Simulation summary

At the r²SCAN+rVV10 level, a neutral vacancy on the Fe sublattice (VFe) (site 2 of 3) in Fe7Ir (space group I4/mmm, tetragonal) (32-atom host supercell) shows a density of states within about 0.4 eV of the Fermi energy of 0.650 states/eV per atom, a near-E_F spin polarization of -48.24 %, a total spin moment per cell of 77.95 Bohr magnetons and a largest atomic spin magnetic moment of 3.023 Bohr magnetons.

According to hybrid DFT (HSE06), Si substituting for As in Sc4AsSe3 (space group I4/mmm) (1 in 4) has a density of states within about 0.4 eV of the Fermi energy of 0.351 states/eV per atom.

At the DFT (r2SCAN) level, Cu4Nb5Si4 (space group I4/m, tetragonal) shows a density of states within about 0.4 eV of the Fermi energy of 0.313 states/eV per atom.

At the vdW-DF level, neutral interstitial N (N_i) in BaCa3Sr2 (space group P4/mmm, tetragonal) (24-atom host supercell) shows a density of states within about 0.4 eV of the Fermi energy of 1.191 states/eV per atom.